Calculated properties

Task: estimate the r²SCAN result for Mg9InBi2 (P4/mmm).
Answer: volume 23.3 Å³/atom

Q: What does r2SCAN+rVV10 give for Rb2U2SnTe6 (C2/m)?
A: The volume is 40.6 Å³/atom.